Ta2VMo (P4/mmm) was studied in r2SCAN, where its unscreened Drude plasma energy equals 4.84 eV, its smallest eigenvalue of the unscreened plasma frequency tensor equals 4.43 eV, its energy of the lowest-lying plasmon equals 14.78 eV, its −ε1/ε2 at 633 nm equals 0.03, its fraction of incident sunlight absorbed by an opaque specimen equals 37 % and its fraction of daylight transmitted by a 10-nm-thick film equals 23 %.
Mo3Cr (Fm-3m) was studied in r2SCAN, where its ε2^inter(0.5 eV) equals 73, its ε2^inter(0.75 eV) equals 60, its ε2^inter(1 eV) equals 41, its ε2^inter(1.25 eV) equals 65, its ε2^inter(1.5 eV) equals 40 and its ε2^inter(2 eV) equals 32.
AgRhBr4 (C2/m) was studied in r²SCAN+rVV10 shifted to the HSE06 gap, where its n(589 nm) at 35° from c equals 2.80, its refractive index n along [010] at λ = 589 nm equals 2.96 and its refractive index at 589 nm in a direction 23° from the a axis equals 3.66.
Within r2SCAN, ZnAs (Imm2) is found to have an ε2^inter(3 eV) of 7.0 and an ε2^inter(5 eV) of 11.
MnPdO4 (P21/c) was studied in r²SCAN+U, where its bulk-to-shear modulus ratio equals 1.88, its longitudinal wave speed cL equals 7.68 km/s, its shear-wave speed cs equals 4.28 km/s, its average sound velocity equals 4.77 km/s, its Debye temperature θD equals 662 K and its κph,min equals 2.0 W/(m·K).
Within r²SCAN+rVV10, Ba3Ga2Sb4 (C2/c) is found to have a 5p orbital population per Ba atom (occupied states) of 6.0, an occupied Ba 5p band center relative to the valence band maximum of -13.95 eV, a 4s orbital population per Ga atom (occupied states) of 1.2, an occupied Ga 4s band center relative to the valence band maximum of -6.86 eV, a 4p orbital population per Ga atom (occupied states) of 2.1 and a 5s orbital population per Sb atom (occupied states) of 1.6.
Within r²SCAN+rVV10, Rb5AuCl4 (I4/mmm) is found to have a shear modulus μ of 8.0 GPa, a Young's modulus of 20.7 GPa, a Poisson's ratio of 0.30, a crystallographic density Dx of 3.53 g/cm³, an inverse volume compressibility of 17.2 GPa and a universal elastic anisotropy index of 3.9.
Within r²SCAN+rVV10, CsCdAlCl6 (P312) is found to have a ΔHf of -1.8 eV per atom.